Compound; Space group; Theory; Remark; Formation energy referenced to the C2/m phases of HfTeS₄ and HfSeS₄ [meV atom⁻¹]
Hf2TeSeS8; P-1; rVV10; doubtful: the cell and its end members may not have kept one structure; 4.020